First-principles data

PBEsol predicts that hexagonal Y2TiLi6 (No. 191) has an E_f of 0.31 eV per atom.
r2SCAN predicts that Mg2MnN3 (P-1) (remark: doubtful: it includes the strain energy of another functional's geometry) has an E_f of -0.66 eV per atom.
PBEsol predicts that hexagonal Mn3GeSn2 (No. 191) (FM spin arrangement) has an E_f of -0.03 eV per atom.
PBEsol gives tetragonal Pt2Cd2SeTe3 (No. 139) an E_f of -0.10 eV per atom.